formula & space group & system & functional & remark & result \\
\hline
PbV2F8 & I4/mmm, tetragonal & - & r2SCAN & - & calculated gap between filled and empty bands at the mesh's k-points, which can be wider than the band gap (0 if under 0.1 eV) 1.77 eV \\
MoVC2 & R-3m, rhombohedral & - & PET-OMat-S (machine-learned potential) & without LO-TO splitting & highest zone-center phonon 673 cm-1 \\
InGaSeTe & P-6m2, hexagonal & +1% (0001) biaxial strain & r2SCAN+rVV10 & - & volume 30 Å³/atom \\
HfSiC2 & R3m, rhombohedral & - & PBEsol & doubtful & electron effective mass 0.43 m_e \\